YAu2Zn2Ga2 (R-3m, no. 166) by r²SCAN -> small-sphere absorption in water over the 400–700 nm range 17 μm²/μm³, small-sphere absorption in water over the 700–1350 nm range 4.9 μm²/μm³
TlPdSe (C2/m, no. 12) by r2SCAN+rVV10 -> small-sphere absorption in water over the 400–700 nm range 15 μm²/μm³, small-sphere absorption in water over the 700–1350 nm range 3.6 μm²/μm³
ZrNiRuAl (F-43m, no. 216) by r²SCAN -> small-sphere absorption in water over the 400–700 nm range 11 μm²/μm³, small-sphere absorption in water over the 700–1350 nm range 6.3 μm²/μm³
La3Mg2Ag3In (Amm2, no. 38) by r²SCAN -> small-sphere absorption in water over the 400–700 nm range 23 μm²/μm³, small-sphere absorption in water over the 700–1350 nm range 5.6 μm²/μm³
Hf4Ni3Ir (Pmm2, no. 25) by r²SCAN -> small-sphere absorption in water over the 400–700 nm range 15 μm²/μm³, small-sphere absorption in water over the 700–1350 nm range 5.0 μm²/μm³
Hf5NbIn2 (I4/mmm, no. 139) by r²SCAN -> small-sphere absorption in water over the 400–700 nm range 14 μm²/μm³, small-sphere absorption in water over the 700–1350 nm range 4.9 μm²/μm³
YNiIr2Al4 (R-3m) by r²SCAN -> small-sphere absorption in water over the 400–700 nm range 22 μm²/μm³, small-sphere absorption in water over the 700–1350 nm range 5.9 μm²/μm³
Ti3NbSn2C2 (P3m1) by r²SCAN -> small-sphere absorption in water over the 400–700 nm range 13 μm²/μm³, small-sphere absorption in water over the 700–1350 nm range 6.6 μm²/μm³
MgPdGa6 (C2/m, no. 12) by r²SCAN -> small-sphere absorption in water over the 400–700 nm range 7.4 μm²/μm³, small-sphere absorption in water over the 700–1350 nm range 2.1 μm²/μm³
La4GeBiSe2 (P2/m, no. 10) by r2SCAN+rVV10 -> small-sphere absorption in water over the 400–700 nm range 12 μm²/μm³, small-sphere absorption in water over the 700–1350 nm range 6.2 μm²/μm³
NbPd3 (P63/mmc) by r²SCAN -> small-sphere absorption in water over the 400–700 nm range 7.6 μm²/μm³, small-sphere absorption in water over the 700–1350 nm range 2.5 μm²/μm³
Ti2VZn (P4/mmm, no. 123) by r²SCAN -> small-sphere absorption in water over the 400–700 nm range 12 μm²/μm³, small-sphere absorption in water over the 700–1350 nm range 5.0 μm²/μm³
Sr2AgAl3Ge4 (P-4m2, no. 115) by r²SCAN -> small-sphere absorption in water over the 400–700 nm range 12 μm²/μm³, small-sphere absorption in water over the 700–1350 nm range 5.8 μm²/μm³
PtAgSn2 (P-3m1, no. 164) by r²SCAN -> small-sphere absorption in water over the 400–700 nm range 18 μm²/μm³, small-sphere absorption in water over the 700–1350 nm range 3.8 μm²/μm³
ZrCoIrGa (F-43m, no. 216) by r²SCAN -> small-sphere absorption in water over the 400–700 nm range 7.9 μm²/μm³, small-sphere absorption in water over the 700–1350 nm range 5.7 μm²/μm³
BaGa12Ge4 (Im-3, no. 204) by r²SCAN -> small-sphere absorption in water over the 400–700 nm range 10 μm²/μm³, small-sphere absorption in water over the 700–1350 nm range 2.8 μm²/μm³